Computed values

chalcopyrite CdGeP2 in I-42d
functional: HSE06 hybrid DFT
E_f: -0.1 eV atom⁻¹
measured: formation enthalpy -97.2 kJ/mol

Au4 Ni1 Y5 in No. 123
functional: DFT (PBEsol)
E_f: -0.8 eV atom⁻¹

C8 Mo5 Nb2 Ta1 in No. 6
functional: r2SCAN meta-GGA
E_f: -0.2 eV atom⁻¹

Co1 Fe6 Mn3 Ni5 in No. 8
functional: r2SCAN meta-GGA
remark: doubtful
E_f: 0.1 eV atom⁻¹

In2GeTe in I-42d
functional: r²SCAN+D3(BJ)-ATM+SOC
E_f: -0.2 eV atom⁻¹

Fe3 La1 Ta2 in No. 123
functional: DFT (PBEsol)
E_f: 0.0 eV atom⁻¹

Ac4Se2TeSH4 in C2/m
functional: DFT (PBEsol)
E_f: -1.5 eV atom⁻¹

Nb4 V1 W3 in No. 65
functional: HSE06 hybrid DFT
E_f: 0.0 eV atom⁻¹